First-principles data

Compound; Symmetry; Functional; Volume-normalised absorption cross-section of a small spherical particle in water over 400–700 nm [μm²/μm³]; Volume-normalised absorption cross-section of a small spherical particle in water over 700–1350 nm [μm²/μm³]
tetragonal ZnPtZr4; I422, no. 97; DFT-r2SCAN; 17; 4.0
orthorhombic Au5RuLa6; Immm, no. 71; DFT-r2SCAN; 23; 7.1
BaNiRhZn; R3m; DFT-r2SCAN; 17; 6.1
monoclinic Al2ZnHf2; C2/m, no. 12; DFT-r2SCAN; 16; 5.8
cubic In4LaBa; F-43m, no. 216; DFT-r2SCAN; 14; 4.6
monoclinic Ga2InAg; C2/m, no. 12; DFT-r2SCAN; 6.8; 2.2
tetragonal Pd4ScCa3; P4/mmm, no. 123; DFT-r2SCAN; 39; 4.0
tetragonal AlGaRh4Fe2; P4/mmm, no. 123; DFT-r2SCAN; 9.5; 4.3
orthorhombic Ga5Rh2Sr; Immm, no. 71; DFT-r2SCAN; 22; 5.4
monoclinic Sc6SiAs2S3; C2/m, no. 12; DFT-r2SCAN; 16; 12
Mo5NiRh6; Immm; DFT-r2SCAN; 7.0; 2.2
tetragonal Co3Zr2Y; P4/mmm, no. 123; DFT-r2SCAN; 11; 7.3